{"compound": "Ba₄As₂O", "space_group": "I4mm", "method": "r2SCAN meta-GGA", "remark": "signs depend on the cell's orientation", "second-harmonic coefficient (d33) [pm/V]": 31.0, "second-harmonic coefficient (d31) [pm/V]": -18.7}